Computed values

At the r²SCAN + spin-orbit coupling level, electrons as charge carriers in FHHgO in P2$_1$2$_1$2$_1$, no. 19 shows a 300 K Seebeck coefficient when doped to 1e+18 carriers per cubic centimeter of -430 μV K⁻¹, a 300 K Seebeck coefficient when doped to 1e+19 carriers per cubic centimeter of -237 μV K⁻¹ and a 300 K Seebeck coefficient when doped to 1e+20 carriers per cubic centimeter of -81 μV K⁻¹.
At the r²SCAN + spin-orbit coupling level, electrons in Ag3NSeO3 in R3c (remark: The undoped crystal's own electrons and holes change the coefficient by 10 μV/K or more up to 10¹⁸ per cm³ at 900 K, and the second set's often at heavier doping and lower temperature too. Those values hang on the gap, and on giving electrons and holes the same relaxation time. r2SCAN usually makes a gap too narrow. HSE06 gives these bands a gap of 1.84 eV) shows a 300 K Seebeck coefficient when doped to 1e+18 carriers per cubic centimeter of -397 μV K⁻¹, a 300 K Seebeck coefficient when doped to 1e+19 carriers per cubic centimeter of -207 μV K⁻¹ and a 300 K Seebeck coefficient when doped to 1e+20 carriers per cubic centimeter of -66 μV K⁻¹.
According to HSE06 + spin-orbit coupling, electrons as charge carriers in IrSbSe in Pca2$_1$, no. 29 has a 300 K Seebeck coefficient when doped to 1e+18 carriers per cubic centimeter of -435 μV K⁻¹, a 300 K Seebeck coefficient when doped to 1e+19 carriers per cubic centimeter of -242 μV K⁻¹, a 300 K Seebeck coefficient when doped to 1e+20 carriers per cubic centimeter of -85 μV K⁻¹ and a 300 K Seebeck coefficient when doped to 1e+21 carriers per cubic centimeter of -47 μV K⁻¹.
According to r²SCAN + spin-orbit coupling, p-type transport in ordered Mg$_{0.5}$Hg$_{0.5}$Te in I$\bar{4}$2d, no. 122 has a 300 K Seebeck coefficient when doped to 1e+18 carriers per cubic centimeter of 494 μV K⁻¹, a 300 K Seebeck coefficient when doped to 1e+19 carriers per cubic centimeter of 299 μV K⁻¹, a 300 K Seebeck coefficient when doped to 1e+20 carriers per cubic centimeter of 126 μV K⁻¹ and a 300 K Seebeck coefficient when doped to 1e+21 carriers per cubic centimeter of 37 μV K⁻¹.
According to r²SCAN + spin-orbit coupling, electrons as charge carriers in ordered Mg$_{0.25}$Zn$_{0.75}$F$_2$ in Cm, no. 8 has a 300 K Seebeck coefficient when doped to 1e+18 carriers per cubic centimeter of -411 μV K⁻¹, a 300 K Seebeck coefficient when doped to 1e+19 carriers per cubic centimeter of -220 μV K⁻¹ and a 300 K Seebeck coefficient when doped to 1e+20 carriers per cubic centimeter of -72 μV K⁻¹.
According to HSE06 + spin-orbit coupling, p-type transport in ordered Ba$_{0.5}$Ca$_{0.5}$CrO$_4$ in P$\bar{3}$m1, no. 164 has a 300 K Seebeck coefficient when doped to 1e+18 carriers per cubic centimeter of 661 μV K⁻¹, a 300 K Seebeck coefficient when doped to 1e+19 carriers per cubic centimeter of 463 μV K⁻¹, a 300 K Seebeck coefficient when doped to 1e+20 carriers per cubic centimeter of 268 μV K⁻¹ and a 300 K Seebeck coefficient when doped to 1e+21 carriers per cubic centimeter of 95 μV K⁻¹.
At the r²SCAN + spin-orbit coupling level, electrons as charge carriers in hexagonal H$_3$O$_3$Pr shows a 300 K Seebeck coefficient when doped to 1e+18 carriers per cubic centimeter of -425 μV K⁻¹, a 300 K Seebeck coefficient when doped to 1e+19 carriers per cubic centimeter of -233 μV K⁻¹, a 300 K Seebeck coefficient when doped to 1e+20 carriers per cubic centimeter of -80 μV K⁻¹ and a 300 K Seebeck coefficient when doped to 1e+21 carriers per cubic centimeter of -19 μV K⁻¹.
At the r²SCAN + spin-orbit coupling level, p-type transport in Al$_2$CaO$_6$Si in Cc, no. 9 (remark: The holes are so heavy that they may hop rather than move in bands, which the calculation assumes) shows a 300 K Seebeck coefficient when doped to 1e+18 carriers per cubic centimeter of 791 μV K⁻¹, a 300 K Seebeck coefficient when doped to 1e+19 carriers per cubic centimeter of 593 μV K⁻¹, a 300 K Seebeck coefficient when doped to 1e+20 carriers per cubic centimeter of 395 μV K⁻¹ and a 300 K Seebeck coefficient when doped to 1e+21 carriers per cubic centimeter of 202 μV K⁻¹.
At the r²SCAN + spin-orbit coupling level, electrons in LaYCu2O4 in P-3m1 shows a 300 K Seebeck coefficient when doped to 1e+18 carriers per cubic centimeter of -602 μV K⁻¹, a 300 K Seebeck coefficient when doped to 1e+19 carriers per cubic centimeter of -404 μV K⁻¹, a 300 K Seebeck coefficient when doped to 1e+20 carriers per cubic centimeter of -214 μV K⁻¹ and a 300 K Seebeck coefficient when doped to 1e+21 carriers per cubic centimeter of -69 μV K⁻¹.
According to r²SCAN + spin-orbit coupling, p-type transport in CoPTi in Pnma, no. 62 (remark: The undoped crystal's own electrons and holes change the coefficient by 10 μV/K or more up to 10²¹ per cm³ at 300 K, up to 10²¹ at 600 K and up to 10²¹ at 900 K, and the second set's often at heavier doping and lower temperature too. Those values, of which some even have their sign reversed, hang on the overlap, and on giving electrons and holes the same relaxation time. r2SCAN can close a real gap. HSE06 gives these bands no gap) has a 300 K Seebeck coefficient when doped to 1e+18 carriers per cubic centimeter of 4 μV K⁻¹, a 300 K Seebeck coefficient when doped to 1e+19 carriers per cubic centimeter of 5 μV K⁻¹, a 300 K Seebeck coefficient when doped to 1e+20 carriers per cubic centimeter of 13 μV K⁻¹ and a 300 K Seebeck coefficient when doped to 1e+21 carriers per cubic centimeter of 51 μV K⁻¹.
According to r²SCAN + spin-orbit coupling, electrons in Li2SeO4·H2O in P21 has a 300 K Seebeck coefficient when doped to 1e+18 carriers per cubic centimeter of -448 μV K⁻¹, a 300 K Seebeck coefficient when doped to 1e+19 carriers per cubic centimeter of -255 μV K⁻¹, a 300 K Seebeck coefficient when doped to 1e+20 carriers per cubic centimeter of -94 μV K⁻¹ and a 300 K Seebeck coefficient when doped to 1e+21 carriers per cubic centimeter of -20 μV K⁻¹.
According to r²SCAN + spin-orbit coupling, electrons in CrO2F2 in P21/c (remark: The electrons are so heavy that they may hop rather than move in bands, which the calculation assumes) has a 300 K Seebeck coefficient when doped to 1e+18 carriers per cubic centimeter of -786 μV K⁻¹, a 300 K Seebeck coefficient when doped to 1e+19 carriers per cubic centimeter of -588 μV K⁻¹, a 300 K Seebeck coefficient when doped to 1e+20 carriers per cubic centimeter of -389 μV K⁻¹ and a 300 K Seebeck coefficient when doped to 1e+21 carriers per cubic centimeter of -191 μV K⁻¹.
At the r²SCAN + spin-orbit coupling level, p-type transport in PtTaTe$_5$ in Cmcm, no. 63 (remark: The undoped crystal's own electrons and holes change the coefficient by 10 μV/K or more up to 10²¹ per cm³ at 300 K, up to 10²¹ at 600 K and up to 10²¹ at 900 K, and the second set's often at heavier doping and lower temperature too. Those values, of which some even have their sign reversed, hang on the overlap, and on giving electrons and holes the same relaxation time. r2SCAN can close a real gap) shows a 300 K Seebeck coefficient when doped to 1e+18 carriers per cubic centimeter of 4 μV K⁻¹, a 300 K Seebeck coefficient when doped to 1e+19 carriers per cubic centimeter of 4 μV K⁻¹, a 300 K Seebeck coefficient when doped to 1e+20 carriers per cubic centimeter of 4 μV K⁻¹ and a 300 K Seebeck coefficient when doped to 1e+21 carriers per cubic centimeter of -1 μV K⁻¹.
According to r²SCAN + spin-orbit coupling, electrons in PbS in Pm-3m (remark: The undoped crystal's own electrons and holes change the coefficient by 10 μV/K or more up to 10²¹ per cm³ at 300 K, up to 10²¹ at 600 K and up to 10²¹ at 900 K, and the second set's often at heavier doping and lower temperature too. Those values, of which some even have their sign reversed, hang on the overlap, and on giving electrons and holes the same relaxation time. r2SCAN can close a real gap. HSE06 gives these bands no gap) has a 300 K Seebeck coefficient when doped to 1e+18 carriers per cubic centimeter of 45 μV K⁻¹, a 300 K Seebeck coefficient when doped to 1e+19 carriers per cubic centimeter of 45 μV K⁻¹, a 300 K Seebeck coefficient when doped to 1e+20 carriers per cubic centimeter of 45 μV K⁻¹ and a 300 K Seebeck coefficient when doped to 1e+21 carriers per cubic centimeter of 16 μV K⁻¹.
At the r²SCAN + spin-orbit coupling level, negative charge carriers (e⁻) in TlErSe$_{2}$ in R-3m shows a 300 K Seebeck coefficient when doped to 1e+18 carriers per cubic centimeter of -621 μV K⁻¹, a 300 K Seebeck coefficient when doped to 1e+19 carriers per cubic centimeter of -423 μV K⁻¹, a 300 K Seebeck coefficient when doped to 1e+20 carriers per cubic centimeter of -227 μV K⁻¹ and a 300 K Seebeck coefficient when doped to 1e+21 carriers per cubic centimeter of -71 μV K⁻¹.
According to r²SCAN + spin-orbit coupling, p-type transport in C$_2$H$_6$KN$_4$O$_4$P in Fdd2, no. 43 (remark: The holes are so heavy that they may hop rather than move in bands, which the calculation assumes) has a 300 K Seebeck coefficient when doped to 1e+18 carriers per cubic centimeter of 785 μV K⁻¹, a 300 K Seebeck coefficient when doped to 1e+19 carriers per cubic centimeter of 587 μV K⁻¹, a 300 K Seebeck coefficient when doped to 1e+20 carriers per cubic centimeter of 388 μV K⁻¹ and a 300 K Seebeck coefficient when doped to 1e+21 carriers per cubic centimeter of 189 μV K⁻¹.